the gas-phase reaction GeH3Br → GeH3 + Br / a collision-limit estimate on r²SCAN-D4//PBE0-D3(BJ) (remark: not checked against measurements) / upper limit of log10 k∞ (k∞ in s⁻¹) at 200 °C: -20.7 / upper limit of log10 k∞ (k∞ in s⁻¹) at 300 °C: -14.2 / upper limit of log10 k∞ (k∞ in s⁻¹) at 400 °C: -9.7
glassy Al2SiO5, one H2 molecule / r²SCAN on r²SCAN+rVV10 geometries (remark: not checked against measurements; a learned potential made the glass; in some cells counted from a lower form of the glass) / median over 5 cells of the minimum solution energy (relative to the free gas, negative if bound): 0.04 eV